DFT results

| Formula | Symmetry | Case | Functional | Remark | Surface energy σ [J/m²] |
|---|---|---|---|---|---|
| AuNb2N(150) surface | Cmcm, #63 | - | r2SCAN meta-GGA | - | 1.71 |
| copper(II) metavanadate(110) surface | Pbam, #55 | - | r2SCAN meta-GGA | - | 0.44 |
| GaLa2N3(010) surface | C2/c, #15 | - | r2SCAN meta-GGA | - | 1.07 |
| RaNbO3 | P63/mmc | (11-24) surface | r2SCAN+rVV10 | may be polar | 1.39 |
| PdCs2Te2(031) surface | Immm, #71 | - | r2SCAN+rVV10 | - | 0.42 |
| PbCs2Se2(001) surface | P21/c, #14 | - | r2SCAN+rVV10 | - | 0.29 |
| OsBiSe(11-1) surface | P21/c, #14 | - | r2SCAN meta-GGA | - | 1.01 |
| Cu2Ni3Sc(10-13) surface | P63mc, #186 | treated as non-magnetic | r2SCAN meta-GGA | - | 1.95 |
| Cu3Mg2Ge(10-10) surface | P63/mmc, #194 | - | r2SCAN meta-GGA | - | 1.36 |
| Cu2GaAlTe4 | I-4 | (100) surface | r2SCAN meta-GGA | - | 0.70 |
| Mn3NiLi2O8(210) surface | P4332, #212 | - | r2SCAN meta-GGA | - | 1.63 |
| ZnW6O12 | R-3 | (3-1-21) surface | r2SCAN meta-GGA | - | 1.57 |
| Al4GaNa8HSi6BO26F(01-1) surface | P1, #1 | - | r2SCAN meta-GGA | may be polar | 1.09 |
| LaInPb5 | Cm | (20-3) surface | r2SCAN meta-GGA | - | 0.46 |
| Mg2BaLi2Si2(01-15) surface | R-3m, #166 | - | r2SCAN+rVV10 | - | 0.82 |
| barium hexatitanate(111) surface | P-1, #2 | - | r2SCAN meta-GGA | - | 0.87 |
| Pt8K2Ge(011) surface | Amm2, #38 | - | DFT (PBEsol) | - | 1.19 |
| IrBaSb2(131) surface | Cmcm, #63 | - | r2SCAN+rVV10 | - | 0.85 |
| SnHf2K2O7(001) surface | Pnma, #62 | - | r2SCAN meta-GGA | - | 0.70 |
| Mg24Tl2Te13Se13(11-20) surface | R3, #146 | - | r2SCAN meta-GGA | may be polar | 0.47 |
| W23UN48(111) surface | C222, #21 | - | r2SCAN meta-GGA | may be polar | 1.53 |
| B20 iron monosilicide(110) surface | - | treated as non-magnetic | DFT (PBEsol) | - | 2.81 |
| orthorhombic calcium hafnium oxide(101) surface | Pnma, #62 | - | r2SCAN+rVV10 | - | 1.62 |
| Zr2CeNaN4(01-18) surface | R-3m, #166 | - | DFT (PBEsol) | - | 1.02 |
| silver metaborate(010) surface | Cc, #9 | - | r2SCAN meta-GGA | - | 0.55 |
| V16Zn7EuO48(111) surface | C2/m, #12 | - | r2SCAN meta-GGA | - | 0.70 |
| Cs8S4H7Se3F(101) surface | Pm, #6 | - | r2SCAN+rVV10 | - | 0.21 |
| V2TiO7(100) surface | Pa-3, #205 | - | r2SCAN meta-GGA | - | 0.39 |
| SnGe4Si5 | I-4 | (211) surface | r2SCAN meta-GGA | may be polar | 1.29 |
| Pt5Sn2 | P4/mmm | (113) surface | r2SCAN meta-GGA | - | 1.44 |
| Be4CdTe5(310) surface | Cmc21, #36 | - | r2SCAN+rVV10 | - | 0.48 |
| Ag14Pd3Eu2(0001) surface | R-3m, #166 | - | r2SCAN meta-GGA | - | 0.99 |